| Compound | System | Method | Remark | log10 k_r (s⁻¹, ZPE-corrected, T = 125 °C) | log10 k_r (s⁻¹, ZPE-corrected, T = 400 °C) |
|---|---|---|---|---|---|
| host-network oxygen near the interface of a-InGaZn₄O₇ covered by a-Al₂O₃ | 5.1 Å into the amorphous Al2O3 from interface 2, total charge +1, reaction: O-H → H on another O, sought towards the channel's middle | HISS + transition-state theory with a kT/h prefactor | one path at one site in one model; the products have a lower arrangement; not checked against measurements | 5.5 | 8.8 |